Simulation summary

Task: estimate the r2SCAN meta-GGA result for Sn$_4$Zr$_5$ in P6$_3$/mcm.
Answer: magnetic moment per atom 0.00 μB per atom

Q: What does r2SCAN meta-GGA give for MgCuGe in P4/nmm?
A: The magnetic moment per atom is 0.00 μB per atom.

Q: What does r²SCAN+rVV10 give for thallium oxychloride in R-3m?
A: The magnetic moment per atom is 0.00 μB per atom.

Task: estimate the r²SCAN+rVV10 result for thallium tetrafluoroborate in Pnma.
Answer: magnetic moment per atom 0.00 μB per atom

Task: estimate the DFT (PBEsol) result for AuNb$_5$Sb$_2$ in P-4m2.
Answer: magnetic moment per atom 0.00 μB per atom

Q: What does r2SCAN meta-GGA give for cadmium gallate in Pnma?
A: The magnetic moment per atom is 0.00 μB per atom.

Q: What does r²SCAN+rVV10 give for MAX-phase InZr$_2$N?
A: The magnetic moment per atom is 0.00 μB per atom.

Task: estimate the r2SCAN meta-GGA result for Sr2ZnF6 in C2/c.
Answer: magnetic moment per atom 0.00 μB per atom

Task: estimate the r2SCAN meta-GGA result for CuSe in F-43m.
Answer: magnetic moment per atom 0.00 μB per atom

Task: estimate the BEEF-vdW result for Ni5Al3Si7 in C2.
Answer: magnetic moment per atom 0.00 μB per atom

Task: estimate the r2SCAN meta-GGA result for Ga$_2$CoLaGe in I4mm.
Answer: magnetic moment per atom 0.00 μB per atom

Task: estimate the r2SCAN meta-GGA result for Rh$_7$B$_3$ in P6$_3$mc.
Answer: magnetic moment per atom 0.00 μB per atom

Task: estimate the r2SCAN meta-GGA result for pyrochlore lead metastannate.
Answer: magnetic moment per atom 0.00 μB per atom

Q: What does HSE06 hybrid DFT give for YNaNH in P4/mmm?
A: The magnetic moment per atom is 0.00 μB per atom.

Q: What does r2SCAN meta-GGA give for Mg$_3$Na$_4$Sb$_2$O$_{10}$ in C2/m?
A: The magnetic moment per atom is 0.00 μB per atom.

Task: estimate the r²SCAN+rVV10 result for Cu$_2$BaTe$_2$ in Pnma.
Answer: magnetic moment per atom 0.00 μB per atom

Q: What does r2SCAN meta-GGA give for Ga$_5$CuZr$_2$ in I4/mmm?
A: The magnetic moment per atom is 0.00 μB per atom.

Q: What does r²SCAN+U give for CeGeO4 in I41/a?
A: The magnetic moment per atom is 0.00 μB per atom.

Q: What does r²SCAN+rVV10 give for KCuO$_2$H$_2$ in P2$_1$/c?
A: The magnetic moment per atom is 0.00 μB per atom.

Task: estimate the r2SCAN meta-GGA result for Li2LaIrH8 in P-3.
Answer: magnetic moment per atom 0.00 μB per atom

Task: estimate the r²SCAN+rVV10 result for AgCsBr$_2$ in P-4m2.
Answer: magnetic moment per atom 0.00 μB per atom

Task: estimate the r²SCAN+rVV10 result for cesium iodide in Fm-3m.
Answer: magnetic moment per atom 0.00 μB per atom

Q: What does r2SCAN meta-GGA give for ScEuSb in I4/mmm?
A: The magnetic moment per atom is 2.69 μB per atom.

Q: What does r²SCAN+rVV10 give for YbCs$_2$I$_2$Cl$_2$ in I4/mmm?
A: The magnetic moment per atom is 0.00 μB per atom.